{"compound": "a single Sn adatom at a close-packed step of W(110)", "method": "transition-state theory on RPBE with r2SCAN+rVV10's prefactor", "remark": "the same calculation in r2SCAN+rVV10 missed its lab check on barriers", "rate per path of hopping along the step's foot (25 °C) [s⁻¹]": 3.9e+06, "rate per path of hopping along the step's foot (100 °C) [s⁻¹]": 5.5e+07, "rate per path of hopping along the step's foot (250 °C) [s⁻¹]": 1.1e+09, "rate per path of hopping along the step's foot (400 °C) [s⁻¹]": 5.8e+09}
{"compound": "isolated Pd atom adsorbed at the B-type ledge of Hf(0001) (triangular microfacet geometry)", "method": "transition-state theory on RPBE with PBEsol's prefactor", "remark": "the same calculation in r2SCAN+rVV10 missed its lab check on barriers; the program warned about an electronic state; only a scale, as the barrier is under 3 kT", "rate per path of hopping along the step's foot (400 °C) [s⁻¹]": 1e+11}
{"compound": "a single Pd adatom at an A step (with a square microfacet) of Co(0001)", "method": "transition-state theory on r2SCAN+rVV10 with RPBE's prefactor", "remark": "this method missed its lab check on barriers", "rate per path of hopping along the step's foot (25 °C) [s⁻¹]": 420000, "rate per path of hopping along the step's foot (100 °C) [s⁻¹]": 9.9e+06, "rate per path of hopping along the step's foot (250 °C) [s⁻¹]": 3.6e+08, "rate per path of hopping along the step's foot (400 °C) [s⁻¹]": 2.6e+09}
{"compound": "single antimony adatom at an A-type step, with its square microfacet, on Al(111)", "method": "transition-state theory on r2SCAN+rVV10", "remark": "this method missed its lab check on barriers", "rate per path of hopping along the step's foot (25 °C) [s⁻¹]": 280000, "rate per path of hopping along the step's foot (100 °C) [s⁻¹]": 6.6e+06, "rate per path of hopping along the step's foot (250 °C) [s⁻¹]": 2.5e+08, "rate per path of hopping along the step's foot (400 °C) [s⁻¹]": 1.8e+09}
{"compound": "a single Ir adatom at an A step (with a square microfacet) of Pt(111)", "method": "transition-state theory on PBEsol", "remark": "the same calculation in r2SCAN+rVV10 missed its lab check on barriers; functionals disagree on its spin", "rate per path of hopping along the step's foot (25 °C) [s⁻¹]": 5.5e-07, "rate per path of hopping along the step's foot (100 °C) [s⁻¹]": 0.0033, "rate per path of hopping along the step's foot (250 °C) [s⁻¹]": 67, "rate per path of hopping along the step's foot (400 °C) [s⁻¹]": 16000}
{"compound": "a single Ni adatom at a B step (with a triangular microfacet) of Rh(111)", "method": "transition-state theory on PBEsol", "remark": "the same calculation in r2SCAN+rVV10 missed its lab check on barriers", "rate per path of hopping along the step's foot (25 °C) [s⁻¹]": 870, "rate per path of hopping along the step's foot (100 °C) [s⁻¹]": 67000, "rate per path of hopping along the step's foot (250 °C) [s⁻¹]": 9.3e+06, "rate per path of hopping along the step's foot (400 °C) [s⁻¹]": 1.4e+08}
{"compound": "single iron adatom at an A-type step, with its square microfacet, on Pd(111)", "method": "transition-state theory on r2SCAN+rVV10 with PBEsol's prefactor", "remark": "this method missed its lab check on barriers; the adatom is metastable, as it's lower once it enters or rearranges the surface; the slab's magnetism may be an artefact", "rate per path of hopping along the step's foot (25 °C) [s⁻¹]": 680, "rate per path of hopping along the step's foot (100 °C) [s⁻¹]": 66000, "rate per path of hopping along the step's foot (250 °C) [s⁻¹]": 1.2e+07, "rate per path of hopping along the step's foot (400 °C) [s⁻¹]": 2.2e+08}
{"compound": "isolated Ru atom adsorbed at the B-type ledge of Ag(111) (triangular microfacet geometry)", "method": "transition-state theory on r2SCAN+rVV10", "remark": "this method missed its lab check on barriers; the adatom is metastable, as it's lower once it enters or rearranges the surface", "rate per path of hopping along the step's foot (25 °C) [s⁻¹]": 30000, "rate per path of hopping along the step's foot (100 °C) [s⁻¹]": 1.1e+06, "rate per path of hopping along the step's foot (250 °C) [s⁻¹]": 7.3e+07, "rate per path of hopping along the step's foot (400 °C) [s⁻¹]": 7.3e+08}